{"formula": "AlBN2", "sg": "#6", "xc": "rev-vdW-DF2", "modulus of rigidity (Hill average) [GPa]": 77.88, "polycrystalline Young's modulus (Hill) [GPa]": 196.4, "Poisson's ratio (Hill)": 0.261, "longitudinal wave speed cL in a polycrystal [km s⁻¹]": 9.186, "transverse wave speed cT in a polycrystalline solid [km s⁻¹]": 5.224}